Calculated properties

Q: What does PBE0@PBE give for a freestanding sheet of Ga2TeSe in P3m1 (1L) (remark: doubtful)?
A: The EA is 3.59 eV.

Q: What does PBEsol give for a neutral vacant aluminum site (next to 1 As and 3 Sb) in Ga2Al2As3Sb in R3m (periodic cell with 32 atoms) (remark: doubtful)?
A: The net μ_spin per cell is 0.155 μ_B and the largest atomic spin magnetic moment is 0.058 μ_B.

Q: What does LDA give for TiVS2Se2 in P3m1?
A: The DOS within ~0.4 eV of E_F is 0.590 states/eV per atom, the spin polarization ratio near the Fermi energy is -3.04 % and the largest atomic spin magnetic moment is 0.492 μ_B.

Q: What does PBEsol give for Cu2NiSn in Pmn21?
A: The lattice parameter along the a axis is 4.263 Å, the b lattice parameter is 4.611 Å, the c-axis lattice parameter is 5.401 Å, the D_calc is 9.525 g/cm³, the mean nearest-neighbor separation is 2.563 Å and the shortest interatomic contact is 2.530 Å.

Q: What does MACE-MPA-0+D3(BJ) (machine-learned potential) give for a silicon substitutional on germanium in BaHgGeSe4 in Ama2 (site fraction 1/4)?
A: The substitution energy is -0.60 eV.

Task: estimate the revPBE result for a (11-20)-oriented surface of MoSi3C4 in P3m1 (7.7 Å slab).
Answer: DOS within ~0.2 eV of E_F 0.303 states/eV per atom

Q: What does PBE give for a neutral indium antisite on the arsenic site in In2PAs in P-4m2 (periodic cell with 32 atoms) (remark: doubtful: the moment doesn't fit the electron count, so bands are partly filled on this k-mesh)?
A: The computed occupied-unoccupied gap is 0.000 eV.

Task: estimate the r2SCAN result for a neutral vacant aluminum site in scandium zinc aluminum oxide ScZnAlO4 in R3m (periodic cell with 28 atoms).
Answer: net μ_spin per cell 3 μ_B and largest atomic spin magnetic moment 0.338 μ_B

Task: estimate the PBEsol result for a neutral vacant chlorine site (site 1 of 3) in cesium rubidium chloride Cs5RbCl6 in P-3m1 (36-atom simulation cell, with respect to the elemental phases) (remark: doubtful).
Answer: formation energy 4.37 eV

Q: What does rev-vdW-DF2 give for Fe2SSe in P4mm?
A: The atomic volume is 17.0 Å³/atom.

Q: What does PBEsol give for the indium gallium telluride InGa3Te4 in I-42m?
A: The computed band gap is 0.00 eV.

Q: What does PBEsol give for a neutral silicon antisite on the titanium site in titanium platinum silicide TiPtSi in Pnma (24-atom simulation cell, with respect to the elemental phases)?
A: The formation energy is 3.66 eV.